{"formula": "Ga2O3 in the amorphous phase", "case": "O atom (neighbours Ga at 1.90 Å (which has 4 O), Ga at 1.91 Å (5 O), Ga at 1.95 Å (4 O); 2.4 Å from the defect) at interstitial H (charge 0; as H on metal; nearest metals Ga at 1.8 Å, Ga at 1.9 Å, Ga at 2.4 Å, Ga at 2.9 Å and Ga at 3.0 Å)", "xc": "HSE06 on r2SCAN geometries", "remark": "a learned potential made the glass; the structure isn't a minimum in HSE06; this form is never the stable one in HSE06", "¹⁷O a_iso [MHz]": -55.9, "¹⁷O HFC tensor principal value of least magnitude [MHz]": -43.4, "oxygen-17 principal hyperfine parameter A of intermediate magnitude [MHz]": -43.7, "¹⁷O hyperfine coupling A_zz (largest-magnitude principal value) [MHz]": -80.5}
{"formula": "amorphous mixed oxide of indium, gallium and zinc in the atomic proportions 1:1:2", "case": "O atom (neighbours Ga at 1.82 Å (which has 4 O), Ga at 1.86 Å (3 O), Zn at 1.97 Å (4 O); 3.42 Å from the defect) at an O vacancy holding one H (charge 0; as H on metal; the missing O was bonded to 2 Ga and 1 Zn; nearest metals Ga at 1.9 Å, Zn at 2.5 Å, Ga at 2.7 Å, Zn at 3.1 Å and Zn at 3.2 Å)", "xc": "LAK on r2SCAN geometries", "remark": "not checked against measurements; a learned potential made the glass; this form is never the stable one in HSE06", "¹⁷O a_iso [MHz]": -70.9, "¹⁷O HFC tensor principal value of least magnitude [MHz]": -58.6, "oxygen-17 principal hyperfine parameter A of intermediate magnitude [MHz]": -58.9, "¹⁷O hyperfine coupling A_zz (largest-magnitude principal value) [MHz]": -95.2}
{"formula": "amorphous mixed oxide of indium, gallium and zinc in the atomic proportions 1:3:6", "case": "O atom (neighbours Zn at 1.88 Å (which has 3 O), Zn at 1.96 Å (4 O), Zn at 2.03 Å (4 O), Zn at 2.08 Å (4 O); 2.53 Å from the defect) with the most spin in its sphere at interstitial H (charge 0; as H on metal; nearest metals Zn at 1.7 Å, Zn at 1.7 Å, Zn at 2.8 Å, Zn at 3.0 Å and Zn at 3.1 Å)", "xc": "r²SCAN", "remark": "a learned potential made the glass; the structure isn't a minimum in HSE06; this form is never the stable one in HSE06", "¹⁷O a_iso [MHz]": -32.0, "¹⁷O HFC tensor principal value of least magnitude [MHz]": 11.0, "oxygen-17 principal hyperfine parameter A of intermediate magnitude [MHz]": 11.0, "¹⁷O hyperfine coupling A_zz (largest-magnitude principal value) [MHz]": -119}
{"formula": "amorphous mixed oxide of indium, gallium and zinc in the atomic proportions 3:1:2", "case": "O atom (neighbours Zn at 1.83 Å (which has 3 O), In at 2.07 Å (6 O), In at 2.08 Å (5 O); 2.52 Å from the defect) at an O vacancy holding two H (charge +1; as two H on metals; the missing O was bonded to 2 In, 1 Ga and 1 Zn; nearest metals In at 2.1 Å, In at 2.1 Å, Ga at 2.3 Å, Zn at 2.8 Å and Ga at 3.3 Å)", "xc": "LAK on r2SCAN geometries", "remark": "a learned potential made the glass; this form is never the stable one in HSE06", "¹⁷O a_iso [MHz]": -26.7, "¹⁷O HFC tensor principal value of least magnitude [MHz]": -3.4, "oxygen-17 principal hyperfine parameter A of intermediate magnitude [MHz]": -3.5, "¹⁷O hyperfine coupling A_zz (largest-magnitude principal value) [MHz]": -73.3}
{"formula": "amorphous In-Zn-O with In:Zn = 1:2", "case": "O atom (neighbours Zn at 1.93 Å (which has 3 O), Zn at 1.96 Å (4 O), Zn at 1.98 Å (4 O), In at 2.35 Å (6 O); 2.64 Å from the defect) at interstitial H (charge 0; as H on metal; nearest metals Zn at 1.8 Å, Zn at 1.8 Å, In at 3.0 Å, In at 3.1 Å and Zn at 3.2 Å)", "xc": "HSE06 on r2SCAN geometries", "remark": "a learned potential made the glass; the structure isn't a minimum in HSE06; this form is never the stable one in HSE06", "¹⁷O a_iso [MHz]": -15.2, "¹⁷O HFC tensor principal value of least magnitude [MHz]": -0.2, "oxygen-17 principal hyperfine parameter A of intermediate magnitude [MHz]": -0.5, "¹⁷O hyperfine coupling A_zz (largest-magnitude principal value) [MHz]": -44.9}
{"formula": "amorphous In-Ga-Zn oxide (In:Ga:Zn = 2:3:1)", "case": "O atom (neighbours Ga at 1.82 Å (which has 3 O), In at 2.10 Å (6 O), In at 2.28 Å (5 O); 3.13 Å from the defect) at an O vacancy (charge +1; the missing O was bonded to 2 In and 1 Ga; nearest metals Ga at 1.6 Å, In at 2.5 Å, In at 2.6 Å, Zn at 2.9 Å and Ga at 2.9 Å)", "xc": "r²SCAN", "remark": "not checked against measurements; a learned potential made the glass; this form is never the stable one in HSE06", "¹⁷O a_iso [MHz]": -58.3, "¹⁷O HFC tensor principal value of least magnitude [MHz]": -44.8, "oxygen-17 principal hyperfine parameter A of intermediate magnitude [MHz]": -45.2, "¹⁷O hyperfine coupling A_zz (largest-magnitude principal value) [MHz]": -84.9}
{"formula": "amorphous Ga-Zn-O with Ga:Zn = 5:1", "case": "O atom (neighbours Ga at 1.87 Å (which has 4 O), Ga at 1.88 Å (4 O), Zn at 2.01 Å (5 O); H at 2.16 Å; 2.16 Å from the defect) at interstitial H (charge 0; as H on metal; nearest metals Zn at 1.9 Å, Ga at 1.9 Å, Ga at 2.2 Å, Ga at 2.9 Å and Zn at 2.9 Å)", "xc": "HSE06 on r2SCAN geometries", "remark": "a learned potential made the glass; this form is never the stable one in HSE06", "¹⁷O a_iso [MHz]": -21.1, "¹⁷O HFC tensor principal value of least magnitude [MHz]": -4.8, "oxygen-17 principal hyperfine parameter A of intermediate magnitude [MHz]": -5.1, "¹⁷O hyperfine coupling A_zz (largest-magnitude principal value) [MHz]": -53.3}
{"formula": "InGaZnO4 quenched into the amorphous state at 3 K ps⁻¹", "case": "O atom (neighbours Ga at 1.81 Å (which has 3 O), In at 2.15 Å (6 O), In at 2.23 Å (5 O); 2.15 Å from the defect) at an O vacancy (charge +1; the missing O was bonded to 2 In, 1 Ga and 1 Zn; nearest metals Ga at 1.5 Å, Zn at 2.0 Å, In at 2.1 Å, In at 2.6 Å and Zn at 3.3 Å)", "xc": "LAK on r2SCAN geometries", "remark": "not checked against measurements; a learned potential made the glass; this form is never the stable one in HSE06", "¹⁷O a_iso [MHz]": -61.0, "¹⁷O HFC tensor principal value of least magnitude [MHz]": -41.0, "oxygen-17 principal hyperfine parameter A of intermediate magnitude [MHz]": -41.0, "¹⁷O hyperfine coupling A_zz (largest-magnitude principal value) [MHz]": -102}
{"formula": "amorphous In-Zn-O with In:Zn = 1:3", "case": "O atom (neighbours Zn at 1.90 Å (which has 3 O), Zn at 1.96 Å (4 O), Zn at 1.97 Å (4 O), Zn at 2.19 Å (5 O); 3.84 Å from the defect) at an O vacancy holding one H (charge 0; as H on metal; the missing O was bonded to 2 In and 2 Zn; nearest metals Zn at 2.0 Å, In at 2.1 Å, In at 2.4 Å, Zn at 3.0 Å and Zn at 3.1 Å)", "xc": "HSE06 on r2SCAN geometries", "remark": "not checked against measurements; a learned potential made the glass; this form is never the stable one in HSE06", "¹⁷O a_iso [MHz]": -31.8, "¹⁷O HFC tensor principal value of least magnitude [MHz]": -20.3, "oxygen-17 principal hyperfine parameter A of intermediate magnitude [MHz]": -20.6, "¹⁷O hyperfine coupling A_zz (largest-magnitude principal value) [MHz]": -54.6}
{"formula": "amorphous mixed oxide of indium, gallium and zinc in the atomic proportions 1:1:4", "case": "O atom (neighbours Ga at 1.85 Å (which has 3 O), Ga at 1.86 Å (4 O), Zn at 2.01 Å (4 O); 3.22 Å from the defect) at an O vacancy holding one H (charge 0; as H on metal; the missing O was bonded to 1 Ga and 2 Zn; nearest metals Ga at 1.8 Å, Zn at 1.9 Å, Zn at 2.1 Å, Zn at 3.2 Å and Zn at 3.2 Å)", "xc": "LAK on r2SCAN geometries", "remark": "not checked against measurements; a learned potential made the glass; this form is never the stable one in HSE06", "¹⁷O a_iso [MHz]": -48.1, "¹⁷O HFC tensor principal value of least magnitude [MHz]": -33.9, "oxygen-17 principal hyperfine parameter A of intermediate magnitude [MHz]": -34.4, "¹⁷O hyperfine coupling A_zz (largest-magnitude principal value) [MHz]": -76.2}
{"formula": "amorphous Ga-Zn-O with Ga:Zn = 1:1", "case": "O atom (neighbours Zn at 1.96 Å (which has 3 O), Zn at 2.03 Å (4 O), Zn at 2.05 Å (4 O), Zn at 2.22 Å (4 O); 4.25 Å from the defect) at an O vacancy holding one H (charge 0; as H on metal; the missing O was bonded to 1 Ga and 3 Zn; nearest metals Ga at 1.9 Å, Zn at 2.4 Å, Zn at 2.6 Å, Ga at 2.8 Å and Zn at 2.9 Å)", "xc": "HSE06 on r2SCAN geometries", "remark": "not checked against measurements; a learned potential made the glass; this form is never the stable one in HSE06", "¹⁷O a_iso [MHz]": -40.9, "¹⁷O HFC tensor principal value of least magnitude [MHz]": -23.9, "oxygen-17 principal hyperfine parameter A of intermediate magnitude [MHz]": -24.1, "¹⁷O hyperfine coupling A_zz (largest-magnitude principal value) [MHz]": -74.6}
{"formula": "amorphous In-Ga-O with In:Ga = 1:5", "case": "O atom (neighbours Ga at 1.81 Å (which has 3 O), In at 2.09 Å (6 O), In at 2.20 Å (6 O); 3.06 Å from the defect) at an O vacancy (charge +1; the missing O was bonded to 1 In and 2 Ga; nearest metals Ga at 1.6 Å, Ga at 1.7 Å, In at 2.6 Å, Ga at 3.3 Å and In at 3.7 Å)", "xc": "r²SCAN", "remark": "not checked against measurements; a learned potential made the glass; this form is never the stable one in HSE06", "¹⁷O a_iso [MHz]": -26.1, "¹⁷O HFC tensor principal value of least magnitude [MHz]": -16.6, "oxygen-17 principal hyperfine parameter A of intermediate magnitude [MHz]": -17.3, "¹⁷O hyperfine coupling A_zz (largest-magnitude principal value) [MHz]": -44.4}